Computed values

Calculations on Ga3Hf2Zr (No. 65) with rev-vdW-DF2 (remark: doubtful: it includes the strain energy of another functional's geometry) yield a ΔHf of -0.5 eV atom⁻¹.
Calculations on ordered In0.5Ga0.5Sn (No. 123) with PET-MAD-S 1.6 (machine-learned potential) yield a ΔHf of 0.2 eV atom⁻¹.
With OFR2, we obtain for TaNbN2 (Pmc21) a ΔHf of -1.0 eV atom⁻¹.
With optPBE-vdW, we obtain for Pd3Pt5B4 (Cm) a ΔHf of -0.3 eV atom⁻¹.
With r²SCAN+D3(BJ)-ATM, we obtain for CF2Y2 (No. 164) a ΔHf of -2.8 eV atom⁻¹.
Calculations on Sc2Se4Sn (No. 166) with rVV10 yield a ΔHf of -1.3 eV atom⁻¹.
Calculations on HfTi2 (No. 187) with RPA@r²SCAN yield a ΔHf of 0.1 eV atom⁻¹.
With PET-OMat-S (machine-learned potential), we obtain for Cu3Ni (R-3m) a ΔHf of 0.0 eV atom⁻¹.
Calculations on MgCuPdZn (F-43m) with GGA-PBEsol yield a ΔHf of -0.4 eV atom⁻¹.
With r²SCAN+D3(BJ)-ATM, we obtain for β-Ga2O3 (No. 12) a ΔHf of -2.1 eV atom⁻¹. Experiment gives it a formation enthalpy of -1083.3 kJ/mol (298 K).
Calculations on As2BaCaZn (No. 36) with WC (remark: doubtful: it includes the strain energy of another functional's geometry) yield a ΔHf of -1.0 eV atom⁻¹.
With LAK, we obtain for GePb3Sn2 (No. 156) a ΔHf of 0.1 eV atom⁻¹.